PBEsol run on molybdenum (Mo) (Im-3m, #229), periodically ordered alloy containing 1 Ti_Mo per 16 Mo lattice sites, charge-neutral Mo15Ti cell with Pm-3m symmetry, uniaxial tensile loading along [100], all other stress components relaxed to zero finished: σ_true at 13.8% tensile strain = 30.3 GPa, σ_true at 15% tensile strain = 30.2 GPa, σ_true at 16.2% tensile strain = 29.3 GPa, σ_true at 17.5% tensile strain = 27.6 GPa